With a search for hops corrected in HSE06 (with a learned potential, which alone relaxed some or all structures), we obtain for layered perovskite Sr2Nb2O7 (space group Cmc21) a HSE06-calculated migration energy Em of Cu_i along the easiest route of 0.115 eV. Calculations on the (21-31) surface of Ho3RhO6 (space group R-3) with r²SCAN yield an E_surf of 1.5 J m-2. Calculations on CuNb8Mo3O30(O2) (space group P1) with HSE yield a calculated band-gap energy of 1.6 eV. With r²SCAN, we obtain for Ti5Sn4(10-11) (space group P63/mcm) an E_surf of 1.3 J m-2. With GGA-PBEsol, we obtain for HoIn(211) (space group Pm-3m) an E_surf of 1.1 J m-2. With r²SCAN, we obtain for the (101) surface of Nb5Ir7 (space group Pmm2) an E_surf of 2.6 J m-2. Calculations on Ni5Zn2Si(310) (space group Cmmm) (non-spin-polarized) with r²SCAN yield an E_surf of 2.0 J m-2. With r²SCAN, we obtain for PtAl5 (space group I4/mcm) an E_f of -0.5 eV per atom.